DFT results

1. Ir4CuGa3 (I4/mmm): r2SCAN meta-GGA elastic stiffness C11 399 GPa, elastic stiffness C12 160 GPa, elastic stiffness C13 195 GPa, elastic stiffness C33 362 GPa, elastic stiffness C44 116 GPa, elastic stiffness C66 81.6 GPa
2. Ca2SnTe3 (Immm): r²SCAN+rVV10 effective electron mass in the b direction 0.049 m_0, electron effective mass along [100] 1.7 m_0, electron effective mass along [001] 7.9 m_0
3. La5MgAl3 (P63/mcm): r2SCAN meta-GGA theoretical density 4.98 g/cm3
4. Y2AgNpO8 (C2/m): r²SCAN shifted to the HSE06 gap (remark: Its Ag is formally divalent, but has no moment here. Opposed spins weren't tried, and may lie lower and have a far wider gap, so this state and its values may be false) long-wavelength refractive index 2.24, high-frequency dielectric constant 5.02, refractive index at 589 nm 2.39, birefringence in the long-wavelength limit 0.390, double refraction for 589 nm light 0.502, optical absorption edge at 1 μm⁻¹ (direct transitions only) 2.75 eV
5. Li2ZnF4 (C2/m): r2SCAN meta-GGA ⟨q_Bader⟩(Li) 0.91 e, ⟨q_Bader⟩(Zn) 1.51 e, ⟨q_Bader⟩(F) -0.83 e
6. TiRh2Al8 (Immm): r2SCAN meta-GGA Ti 3d PDOS at E_F (states/eV/Ti atom) 0.96, Rh 4d PDOS at E_F (states/eV/Rh atom) 0.21, Al 3p PDOS at E_F (states/eV/Al atom) 0.17
7. Mn5NiRh4 (P4/mmm): r²SCAN + SOC Ni orbital moment for magnetization along the c axis 0.049 μ_B, orbital magnetic moment of nickel with spins along the a axis 0.045 μ_B
8. cubic RbSrCl3: r²SCAN+rVV10 shifted to the HSE06 gap long-wavelength refractive index 1.57, high-frequency dielectric constant 2.47, refractive index at 589 nm 1.59, Abbe coefficient 46, optical absorption edge at 1 μm⁻¹ (direct transitions only) 6.24 eV, calculated energy difference ΔE (absorption onset minus band gap) 0.24 eV
9. KCrHfS4 (P2/m): r2SCAN meta-GGA effective mass of electrons 0.80 m_0
10. BiMg2VO6 (Pnma): r2SCAN meta-GGA elastic stiffness C11 111 GPa, elastic stiffness C12 41.1 GPa, elastic stiffness C13 51.7 GPa, elastic stiffness C22 236 GPa, elastic stiffness C23 51.3 GPa, elastic stiffness C33 184 GPa
11. CsRbSb2Se4 (C2): HSE06 hybrid DFT calculated band gap 2.15 eV
12. HfVCo (Imma): r2SCAN meta-GGA unscreened Drude ħω_p 3.54 eV, minimum Drude plasma frequency over polarization directions 3.27 eV, ħω of the lowest plasmon 19.51 eV, quasi-static Q_LSPR (−ε_1/ε_2) at 633 nm 0.04, absorptance averaged over the solar spectrum in the opaque limit 38 %, luminous transmittance of a 10 nm thick film 16 %